Calculated properties

| Crystal | Symmetry | System | Functional | DOS near E<sub>F</sub> (about ±0.4 eV) [states/eV per atom] |
|---|---|---|---|---|
| orthorhombic AlIn<sub>2</sub>Sb<sub>3</sub> | Pmmn | neutral In vacancy (V<sub>In</sub>) (site 2 of 2), calculated in a cell of 24 atoms | DFT-PBEsol | 0.434 |
| MgIrAgIn | F-43m | - | DFT (LDA) | 0.386 |
| Hf3Ta2S2Se8 | Cm | - | rev-vdW-DF2 | 0.304 |
| hexagonal titanium | P6/mmm | substitutional W atom (W<sub>Ti</sub>) (11-fold site), 1-in-48 replacement | DFT-HSE06 | 0.691 |